Calculated properties

With HSE, we obtain for a defect pair of a zinc antisite on the gallium site and hydrogen at an interstitial site in monoclinic IGZO (P2/m) (Ga and Zn ordered in rows, charge +1, spin 1/2, about C1 symmetry, nucleus: Ga with 5 O at 1.85 to 2.14 Å, 1.94 Å from the atom with the most spin) a ⁶⁹Ga nuclear quadrupole coupling eQV_zz/h of 18.0 MHz, an asymmetry parameter of the electric-field-gradient (EFG) tensor of 0.77, a net spin within the atom's Voronoi cell of -0.010 electrons, a site-projected net spin of s character (PAW sphere) of -0.004 electrons, a p-orbital spin population in the atom's PAW sphere of -0.009 electrons and an integrated d spin density inside the atomic PAW sphere of -0.001 electrons.
Calculations on P on N's site next to a vacancy of N in wurtzite GaN (P63mc) (charge 0, spin 1/2, about Cs symmetry, nucleus: Ga with 3 N at 1.96 to 1.97 Å and 1 Ga at 2.65 Å, 3.2 Å from the atom with the most spin) with HSE yield a ⁶⁹Ga nuclear quadrupole coupling eQV_zz/h of 21.0 MHz, an asymmetry parameter of the electric-field-gradient (EFG) tensor of 0.68, a net spin within the atom's Voronoi cell of 0.108 electrons, a site-projected net spin of s character (PAW sphere) of 0.026 electrons, a p-orbital spin population in the atom's PAW sphere of 0.038 electrons and an integrated d spin density inside the atomic PAW sphere of 0.009 electrons.
Calculations on a defect pair of a native oxygen interstitial and a native oxygen interstitial in beta-gallium oxide (C2/m) (charge -1, spin 1/2, about Ci symmetry, nucleus: Ga with 6 O at 1.92 to 2.08 Å, 4.4 Å from the atom with the most spin, mean of 2 alike) with r2SCAN on HSE06 geometries (remark: this charge is never the stable one) yield a ⁶⁹Ga nuclear quadrupole coupling eQV_zz/h of 10.5 MHz and a net spin within the atom's Voronoi cell of 0.002 electrons.